We ran r²SCAN on a (1 1 0) slab of MoMn2Al in No. 123 (film 4.2 angstroms in thickness) (remark: doubtful) and found that its γ_surf is 1.8 J m-2.
We ran HSE on a (0 0 1) slab of Ni2Cu in No. 15 (film 6.1 angstroms in thickness) (remark: doubtful: the cells may be in different spin or electronic states, so their differences needn't come from the stated change) and found that its electronic density of states near the Fermi level (within about 0.2 eV) is 0.211 states/eV per atom, its spin polarization near the Fermi level is -1.45 % and its maximum local spin moment is 0.968 μ_B.
When a (0 1 0) slab of ordered InGaS0.5Te2.5 in No. 8 (film 4.2 angstroms in thickness) is calculated with HSE, the calculated minimum direct band gap is 2.053 eV.
When Re substituting for Ta in TaCo2Al in Fm-3m (1 in 8) is calculated with SOGGA11, the electronic density of states near the Fermi level (within about 0.4 eV) is 0.742 states/eV per atom, the spin polarization near the Fermi level is -17.37 %, the net μ_spin per cell is 15.03 μ_B and the maximum local spin moment is 0.972 μ_B.
We ran GGA-PBEsol on a (1 1 0) slab of Ta8Ru in No. 139 (film 13.8 angstroms in thickness) and found that its γ_surf is 2.8 J m-2.
When a neutral N vacancy (site 2 of 6) in Hf3Zr4CN6 in No. 1 (28-atom host supercell, chemical potentials taken from the elemental phases) is calculated with GGA-PBEsol, the formation energy E_f is 3.3 eV.
When a neutral In vacancy in In2STe2 in Fdd2 (30-atom cell) is calculated with HSE, the calculated maximum bandgap in the neighbourhood of the Fermi energy is 1.198 eV, the calculated ε(lowest unoccupied) − ε(highest occupied) is 1.198 eV, the net μ_spin per cell is 1 μ_B and the maximum local spin moment is 0.322 μ_B.
We ran LDA on the (010) surface of FeB4 in Pnnm (7.9 Å film) and found that its net magnetization is 0.1 μB per atom.
We ran MACE-MPA-0 (machine-learned potential) on a neutral Pd-on-Se antisite defect (next to 3 Pd) in Pd2SnTe3Se3 in No. 8 (27-atom host supercell, chemical potentials taken from the elemental phases) and found that its formation energy E_f is 0.1 eV.
When LaInSe2 in No. 26 is calculated with r²SCAN, the mean atomic volume is 27 A^3/atom.
When Ta3W4Mo2 in No. 164 is calculated with SCAN+rVV10, the electronic density of states near the Fermi level (within about 0.2 eV) is 0.451 states/eV per atom.
When Ga substituting for B in a sheet of AgBSe2 (1 in 8) is calculated with HISS (remark: doubtful), the ionization potential is 6.5 eV.
We ran r²SCAN on a (0 0 1) slab of VCr2Pt8 in No. 71 (film 11.5 angstroms in thickness) and found that its γ_surf is 2.1 J m-2.
When a (0 0 1) slab of IrSiTe in No. 14 (film 8.7 angstroms in thickness) is calculated with WC, the calculated band-gap energy is 0.0 eV.
When N-site As (site 1 of 3) in In2Al2N3P in No. 6 (substituted fraction x = 1/12) is calculated with r²SCAN, the length of lattice vector a is 5.844 Å, the cell parameter along the b axis is 3.506 Å, the lattice parameter c is 6.115 Å, the avg. dopant–NN distance (4 neighbors) is 2.482 Å and the volume change per atom is 4.186 %.
We ran r²SCAN on a neutral K-on-Na antisite defect in KNaS in No. 129 (24-atom host supercell, chemical potentials taken from the elemental phases) and found that its formation energy E_f is 0.6 eV.
When the (100) surface of HfGeS in P4/nmm (3.6 Å film) is calculated with r²SCAN, the electronic density of states near the Fermi level (within about 0.2 eV) is 0.526 states/eV per atom.
When ordered In0.8Al0.2P0.6Sb0.4 in No. 44 is calculated with MACE-MPA-0 (machine-learned potential), the polycrystalline transverse sound velocity is 2.236 km s⁻¹ and the θD from elastic constants is 243.7 K.
When Ru5Ir2Ni3 in No. 156 is calculated with OFR2, the electronic density of states near the Fermi level (within about 0.4 eV) is 1.137 states/eV per atom, the spin polarization near the Fermi level is -19.42 % and the maximum local spin moment is 0.626 μ_B.
We ran r²SCAN on a neutral Sc vacancy (8-fold site) in Sc3Cu2Al in P4/mmm (24-atom cell) and found that its average outward relaxation of the first-neighbor shell around the defect is 0.047 Å and its maximum change in position of a host atom is 0.885 Å.
We ran HSEsol on a (0 1 0) slab of Sr4O3F2 in No. 12 (film 7.2 angstroms in thickness) and found that its conduction band minimum below the vacuum level is 1.2 eV.
When Hf2NiCu3Ga2 in P3m1 is calculated with r²SCAN, the electronic density of states near the Fermi level (within about 0.4 eV) is 0.408 states/eV per atom.
When a (0 1 0) slab of HfGe in No. 63 (film 10.0 angstroms in thickness) is calculated with r²SCAN, the mean nearest-neighbour distance is 2.711 Å, the film thickness measured between the outermost atomic centers is 7.944 Å and the shortest interatomic distance is 2.700 Å.
We ran GGA-PBEsol on P substituting for O in Sc3InO in R-3m (1 in 7) and found that its electronic density of states near the Fermi level (within about 0.4 eV) is 0.663 states/eV per atom.